First-principles data

[r²SCAN] CuPN2 (I-42d), Ni substituting for P, 1 in 8: a-axis length = 4.461 Å, lattice parameter c = 7.842 Å, mean distance between the dopant and its 4 nearest neighbours = 1.899 Å, relative variation of the volume per atom = 1.961 %